{"compound": "WMo2C3", "space_group": "P-62m", "method": "SCAN+rVV10", "mean density of states in a window of roughly ±0.4 eV centred on E_F [states/eV per atom]": 0.195}
{"compound": "LiTl2FeF6", "space_group": "Fm-3m", "method": "r2SCAN+rVV10", "largest local spin magnetic moment μ_spin [μB]": 4.161}
{"compound": "RhCu5", "system": "(010) film, about 7 Å thick, with Pt for the outermost Cu", "method": "HSE12s", "workfunction [eV]": 5.6}
{"compound": "BaCo2B2", "space_group": "I4/mmm", "system": "(100) surface, 12.6 Å film", "method": "PBEsol", "workfunction [eV]": 3.6}
{"compound": "BiCuBa2O6", "space_group": "No. 139", "system": "neutral Bi vacancy, 40 atoms per supercell, pure elements as reference", "method": "PBEsol", "remark": "doubtful", "formation energy [eV]": 7.0}
{"compound": "ZnHgCd4Te6", "space_group": "No. 146", "system": "neutral Te interstitial, 24 atoms per supercell, pure elements as reference", "method": "HSE06", "formation energy [eV]": 1.7}
{"compound": "Pd7GaAs2", "space_group": "I4/mmm", "system": "neutral As vacancy, 30-atom cell, from the pure elements", "method": "PET-OMat-S (machine-learned potential)", "formation energy [eV]": 1.9}
{"compound": "TaScLa2O7", "space_group": "No. 74", "system": "Sn at the Sc position, 1-in-4 replacement", "method": "PBEsol", "total spin moment per cell [μB]": 0.996, "largest local spin magnetic moment μ_spin [μB]": 0.088}
{"compound": "ordered CdSn0.5Si0.5P2(100) surface", "space_group": "No. 82", "system": "8.6 Å slab", "method": "LDA", "electron affinity [eV]": 4.4}
{"compound": "InCuCo", "space_group": "No. 63", "system": "Pt at the Co position, 1-in-8 replacement", "method": "PBEsol", "mean density of states in a window of roughly ±0.4 eV centred on E_F [states/eV per atom]": 0.721, "degree of spin polarisation around E_F [%]": -4.88, "total spin moment per cell [μB]": 0.816, "largest local spin magnetic moment μ_spin [μB]": 1.380}
{"compound": "MnSeF", "space_group": "P3m1", "method": "r2SCAN", "net magnetization [μB/atom]": 1.3}
{"compound": "SrMgRh4", "space_group": "F-43m", "system": "neutral Rh vacancy, 24-atom cell", "method": "mBEEF", "mean density of states in a window of roughly ±0.4 eV centred on E_F [states/eV per atom]": 0.891}
{"compound": "InSc2Cu3O6", "space_group": "No. 12", "method": "r2SCAN", "bulk elastic modulus [GPa]": 145}
{"compound": "NbTaO5", "space_group": "No. 8", "method": "PET-OMat-S (machine-learned potential)", "volume [A^3/atom]": 19}
{"compound": "Zn5Mg2O7", "space_group": "No. 12", "system": "Ag at the Zn position (site 1 of 3), 1-in-15 replacement", "method": "HSE06", "energy of substitution [eV]": 4.1}
{"compound": "HfMgAs2(11-20) surface", "space_group": "No. 166", "system": "7.6 Å slab", "method": "HSE06", "calculated lowest direct band-gap energy E_dir [eV]": 0.803}
{"compound": "Al3Ga2O8", "space_group": "No. 12", "method": "PBEsol", "lowest optical-branch frequency at the BZ center (negative for an imaginary mode) [cm⁻¹]": 155.3}
{"compound": "Au2Pd9Cr", "space_group": "No. 123", "system": "neutral He at an interstitial site, supercell size: 24 atoms", "method": "PBEsol", "remark": "not the ground state", "mean density of states in a window of roughly ±0.4 eV centred on E_F [states/eV per atom]": 1.148, "degree of spin polarisation around E_F [%]": 20.26, "total spin moment per cell [μB]": 5.332, "largest local spin magnetic moment μ_spin [μB]": 2.529}
{"compound": "Sn6CuLa2(010) surface", "space_group": "No. 38", "system": "8.9 Å slab", "method": "r2SCAN+SOC", "mean density of states in a window of roughly ±0.2 eV centred on E_F [states/eV per atom]": 0.441}
{"compound": "Y8C2BiSb3", "space_group": "No. 38", "method": "MACE-MPA-0 (machine-learned potential)", "polycrystalline shear wave velocity [km s⁻¹]": 1.960, "Debye characteristic temperature from elastic data [K]": 221.5}
{"compound": "AuLaN", "space_group": "No. 129", "method": "HSE06", "mean density of states in a window of roughly ±0.2 eV centred on E_F [states/eV per atom]": 0.212}
{"compound": "GaPO2S2", "space_group": "No. 1", "system": "Sb at the S position (site 1 of 2), 1-in-12 replacement", "method": "PBEsol+SOC", "total spin moment per cell [μB]": 0.992, "largest local spin magnetic moment μ_spin [μB]": 0.310, "magnitude of the largest atomic orbital magnetic moment [μB]": 0.007}
{"compound": "K2RbI3", "space_group": "No. 164", "system": "neutral Rb on the K site, supercell size: 24 atoms", "method": "r2SCAN+D3(BJ)-ATM", "calculated largest gap near E_F [eV]": 4.596, "calculated energy separation between the highest filled and lowest empty states [eV]": 4.596}
{"compound": "InBiO3(010) surface", "space_group": "No. 33", "system": "5.6 Å slab", "method": "HSE06", "electron affinity [eV]": 2.1}
{"compound": "U2O2Te", "space_group": "No. 139", "method": "PBEsol+SOC", "remark": "doubtful", "mean density of states in a window of roughly ±0.2 eV centred on E_F [states/eV per atom]": 1.744}
{"compound": "D019 WCo3", "space_group": "P63/mmc", "system": "Pt substituting for Co, 1 in 18", "method": "PBEsol+DMFT", "maximum PM-phase persistent d-shell moment [μB]": 0.240, "maximum instantaneous local moment of a d shell [μB]": 1.462}
{"compound": "Zn3NiY", "space_group": "No. 11", "method": "HSE06", "mean density of states in a window of roughly ±0.2 eV centred on E_F [states/eV per atom]": 0.499}
{"compound": "InZn2Sr(11-20) surface", "space_group": "No. 160", "system": "4.4 Å slab", "method": "r2SCAN", "surface energy γ [J m-2]": 0.8}
{"compound": "ordered NiSe0.5S1.5", "space_group": "No. 164", "system": "2D sheet, 1 ML", "method": "rVV10", "energy of cleavage [J m-2]": 0.6}
{"compound": "VInGa3", "space_group": "R-3m", "method": "PBEsol+DMFT", "maximum PM-phase persistent d-shell moment [μB]": 0.580, "maximum instantaneous local moment of a d shell [μB]": 1.897, "quasi-particle mass in units of the bare band mass": 1.410}
{"compound": "AlB2", "space_group": "No. 191", "method": "WC", "calculated E_g [eV]": 0.0}
{"compound": "TiAuAl", "space_group": "F-43m", "method": "PBEsol+DMFT", "maximum PM-phase persistent d-shell moment [μB]": 0.060, "maximum instantaneous local moment of a d shell [μB]": 1.637}